First-principles data

crystal, symmetry, system, theory, remark, result
PbSiS4, "I-4, tetragonal", at p = 3 GPa, DFT (PBEsol), -, change in volume -12.55 %
TaWS4, "P-6m2, hexagonal", -, DFT-LDA, without LO-TO splitting, highest zone-center phonon 424 cm-1
MgCdZn2Se4, "Cm, monoclinic", -, MACE-MPA-0 (machine-learned potential), -, volume 26.2 Å³/atom
D022 Ni3Ta, "I4/mmm, tetragonal", -, DFT (PBEsol), -, density of states within about 0.2 eV of the Fermi level 0.370 states/eV per atom; mean Fermi velocity 4.424 10⁵ m/s
Ba2ZrPbO6, "Fm-3m, cubic", "biaxial ε∥ = -1%, (001) plane", PET-OMat-S (machine-learned potential), -, volume 15.5 Å³/atom
CrNbTe4, -, nanosheet, HSE06 hybrid DFT, -, largest spin moment on one atom 3.256 μB
Ca3SnI8, "P3m1, trigonal", +1% biaxial (0001) strain at constant perpendicular cell length, HSE06@PBE, -, computed smallest direct gap 2.844 eV
Sn3GeSi2N8, "Pm, monoclinic", under uniaxial strain of +0.75% in the [010] direction, DFT (PBE), -, electron effective mass 0.23 m_e
W2MoSi6, "C222, orthorhombic", "biaxial ε∥ = +3%, (001) plane", CHGNet 0.3.0 (machine-learned potential), without LO-TO splitting, highest zone-center phonon 377 cm-1
1T-HfSe2, -, -, PET-OMat-S+D3(BJ) (machine-learned potential), without LO-TO splitting, highest zone-center phonon 221 cm-1
ZrTi3Si4, "P2_1/m, monoclinic", under uniaxial strain of +2.25% in the [010] direction, DFT (PBEsol), -, volume 15.4 Å³/atom
Ta3NbN4O4, "Cm, monoclinic", -, GLLB-SC, -, computed band gap 3.72 eV
rock-salt YN, "Fm-3m, cubic", -, rev-vdW-DF2, -, shear modulus (Hill average) 124.4 GPa; Young's modulus (Hill average) 298.9 GPa; elastic constant C11 333.4 GPa; elastic constant C12 83.21 GPa; elastic constant C44 124.0 GPa
CaIrO3, Cmcm, -1% biaxial strain in the (001) plane, DFT (PBE), -, longest distance from Ca to its first shell of neighbours 2.535 Å; strain normal to the (001) plane 0.588 %
InGaAlN3, "Cm, monoclinic", -, MACE-MPA-0 (machine-learned potential), -, formation energy -0.60 eV/atom
Hf3AuZn2, "P-3m1, trigonal", -, SevenNet-l3i5 (machine-learned potential), -, elastic constant C11 180.4 GPa; elastic constant C12 107.8 GPa; elastic constant C13 85.86 GPa; elastic constant C33 190.7 GPa; elastic constant C44 17.53 GPa
Ti4SeTe7, "P3m1, trigonal", -, SevenNet-l3i5 (machine-learned potential), doubtful: it includes the strain energy of another functional's geometry, formation energy -0.74 eV/atom
Al2SbI, "P-6m2, hexagonal", -, DFT-LDA, -, volume 31.1 Å³/atom
YAlN2, P-4m2, -, DFT (PBEsol), -, elastic constant C13 130.9 GPa; elastic constant C33 170.6 GPa; elastic constant C44 35.39 GPa; Poisson's ratio (Hill average) 0.380; longitudinal speed of sound in a polycrystal 6.763 km/s; transverse speed of sound in a polycrystal 2.972 km/s
alpha-Li3AlH6, -, under uniaxial strain of +3% in the [0001] direction, DFT (PBEsol), -, electron effective mass 0.60 m_e
NbWSi4, Amm2, +2.25% biaxial strain in the (010) plane, DFT (PBE), -, lattice constant a 4.231 Å; lattice constant b 3.218 Å; lattice constant c 13.05 Å; density 7.275 g/cm³; mean distance to the nearest neighbour 2.652 Å; shortest distance from Nb to its first shell of neighbours 2.707 Å
Ca3NAs, "Pnma, orthorhombic", "biaxial ε∥ = +1%, (010) plane", DFT (PBEsol), -, longest distance from Ca to its first shell of neighbours 2.398 Å; strain normal to the (010) plane -0.467 %
Ge2SiC, Cm, -, MACE-MPA-0 (machine-learned potential), -, volume 16.2 Å³/atom
Co3NiSi4, "R3, rhombohedral", "biaxial ε∥ = -0.75%, (0001) plane", DFT (PBEsol), -, strain normal to the (0001) plane 0.589 %